{"formula": "Cs2Sn2IBr5", "sg": "Pmc21", "xc": "r2SCAN+rVV10", "formation energy [eV per atom]": -1.30}